First-principles data

According to RPA@r2SCAN, ZnGa2SiAs2P2 [Fmm2] has an excess enthalpy over a mechanical mixture of I-42m ZnGa2SiAs4 and I-42m ZnGa2SiP4 of 8.904 meV atom⁻¹.